Tm2Co2Al [Immm] by DFT-r2SCAN → mean Bader charge (Tm) 1.38 e, mean Bader charge (Co) -1.61 e, mean Bader charge (Al) 0.45 e
BiRuO4 [Cmcm] by DFT-r2SCAN → mean Bader charge (Bi) 2.02 e, mean Bader charge (Ru) 2.17 e, mean Bader charge (O) -1.05 e
La(SeO3)F [P21/c] by DFT-r2SCAN → mean Bader charge (La) 2.32 e, mean Bader charge (Se) 2.09 e, mean Bader charge (O) -1.20 e, mean Bader charge (F) -0.80 e
AcAg5S4 [P-1] by DFT-r2SCAN → mean Bader charge (Ag) 0.35 e, mean Bader charge (Ac) 2.09 e, mean Bader charge (S) -0.97 e
Ca2Pd4AgAs3 [P-4m2] by DFT-r2SCAN → mean Bader charge (Ca) 1.46 e, mean Bader charge (Pd) -0.43 e, mean Bader charge (Ag) -0.04 e, mean Bader charge (As) -0.39 e
YScIr2Ga4 [Amm2] by DFT-r2SCAN → mean Bader charge (Y) 1.73 e, mean Bader charge (Sc) 1.63 e, mean Bader charge (Ir) -1.73 e, mean Bader charge (Ga) 0.02 e
BaZn5 [Cmcm] by DFT-r2SCAN → mean Bader charge (Ba) 1.16 e, mean Bader charge (Zn) -0.23 e
CuZnO(AsO4) [Pnnm] by DFT-r2SCAN → mean Bader charge (Cu) 1.35 e, mean Bader charge (Zn) 1.46 e, mean Bader charge (As) 2.85 e, mean Bader charge (O) -1.13 e
KNaMnSi4O10 [P-1] by r2SCAN+U → mean Bader charge (K) 0.89 e, mean Bader charge (Na) 0.90 e, mean Bader charge (Mn) 1.56 e, mean Bader charge (Si) 3.33 e, mean Bader charge (O) -1.67 e
LaPd2O4 [I41/a] by DFT-r2SCAN → mean Bader charge (La) 2.20 e, mean Bader charge (Pd) 1.02 e, mean Bader charge (O) -1.06 e
Sr11Bi10 [I4/mmm] by r2SCAN+rVV10 → mean Bader charge (Sr) 1.36 e, mean Bader charge (Bi) -1.50 e
SrIrIn4 [Pmma] by DFT-r2SCAN → mean Bader charge (Sr) 1.35 e, mean Bader charge (Ir) -1.43 e, mean Bader charge (In) 0.02 e
Ca2Pd3CuSb4 [P-4m2] by DFT-r2SCAN → mean Bader charge (Ca) 1.46 e, mean Bader charge (Pd) -0.75 e, mean Bader charge (Cu) -0.06 e, mean Bader charge (Sb) -0.16 e
SrCo2In9 [P6/mmm] by DFT-r2SCAN → mean Bader charge (Sr) 1.43 e, mean Bader charge (Co) -0.54 e, mean Bader charge (In) -0.04 e
Mg3RuAg2In3 [P-62m] by DFT-r2SCAN → mean Bader charge (Mg) 1.55 e, mean Bader charge (Ru) -1.32 e, mean Bader charge (Ag) -1.30 e, mean Bader charge (In) -0.24 e
Li2CoMn(PO4)2 [P21/m] by r2SCAN+U → mean Bader charge (Li) 0.91 e, mean Bader charge (Co) 1.48 e, mean Bader charge (Mn) 1.60 e, mean Bader charge (P) 3.86 e, mean Bader charge (O) -1.58 e
Ca3Zn4In2 [C2/m] by DFT-r2SCAN → mean Bader charge (Ca) 1.36 e, mean Bader charge (Zn) -0.61 e, mean Bader charge (In) -0.82 e
Ca2Rh2As [C2/c] by DFT-r2SCAN → mean Bader charge (Ca) 1.35 e, mean Bader charge (Rh) -1.06 e, mean Bader charge (As) -0.58 e
YHfRh2 [P4/mmm] by DFT-r2SCAN → mean Bader charge (Y) 1.62 e, mean Bader charge (Hf) 1.57 e, mean Bader charge (Rh) -1.60 e
Y2MgSe3 [I4/mmm] by DFT-r2SCAN → mean Bader charge (Y) 1.66 e, mean Bader charge (Mg) 1.68 e, mean Bader charge (Se) -1.67 e
C11H11AgN2O3S [P-1] by r2SCAN+rVV10 → mean Bader charge (Ag) 0.64 e, mean Bader charge (C) 0.16 e, mean Bader charge (O) -1.41 e, mean Bader charge (N) -1.29 e, mean Bader charge (H) 0.09 e, mean Bader charge (S) 3.39 e
C16H14CuN8 [P21/c] by r2SCAN+rVV10 → mean Bader charge (Cu) 1.11 e, mean Bader charge (C) 0.38 e, mean Bader charge (N) -1.04 e, mean Bader charge (H) 0.08 e
Ba2AlTe4 [P21/m] by r2SCAN+rVV10 → mean Bader charge (Ba) 1.42 e, mean Bader charge (Al) 1.96 e, mean Bader charge (Te) -1.20 e
SrO2 [C2/c] by DFT-r2SCAN → mean Bader charge (Sr) 1.63 e, mean Bader charge (O) -0.81 e